{"formula": "MgCdZn2O4", "sg": "Cm", "xc": "MACE-MPA-0 (machine-learned potential)", "frequency of the lowest Γ-point optical mode (negative values denote imaginary frequencies) [cm^-1]": 66.61}
{"formula": "Sb2RuFeO6", "sg": "C2/m, No. 12", "case": "10 GPa", "xc": "PBEsol", "remark": "doubtful", "magnetization M [μ_B/atom]": 0.27}